{"compound": "α-cristobalite SiO2(101) surface with 4.9 single silanol groups per nm²", "system": "band of the twist of SiH2 bonded to two O (one mode per cell) at the reacting site after the step O-SiH2I* + H2O → O-SiH2(OH)* + HI (earlier: SiH2I2 binds at O-H and loses I as HI), supercell cross-section 1.6 nm²", "method": "rev-vdW-DF2", "remark": "such values missed their lab check in r2SCAN+rVV10; the product may have lower forms", "vibrational frequency in the harmonic approximation [cm^-1]": 746}
{"compound": "clean Si(001)-2×1", "system": "band of the antisymmetric Si-H stretch of SiH3 bonded to Ge (2 modes per cell) at the reacting site after the step SiH4(g) → SiH3* + H* (at neighbouring atoms of two dimers in one row (bare Ge and bare Ge)), 2.4 nm² cell", "method": "rev-vdW-DF2", "remark": "the product may have lower forms", "intensity-weighted harmonic frequency ΣI_iω_i/ΣI_i [cm^-1]": 2158}